First-principles data

compound, space group, case, method, result
B32 AlLi, -, -2% axial strain in the [110] direction, GGA-PBEsol, "density of states within about 0.2 eV of the Fermi level 0.179 states/eV per atom; mean Fermi velocity 5.572 10⁵ m/s; Drude plasma energy (mean over directions) 3.064 eV; resistivity times mean free path, ρλ (mean over directions) 32.23 10⁻¹⁶ Ω m²; energy relative to the unstrained cell 1.571 meV/atom; uniaxial stress, positive in tension -1.875 GPa"
LiMg2P2, I4/mmm, -, rev-vdW-DF2, density of states within about 0.2 eV of the Fermi level 0.403 states/eV per atom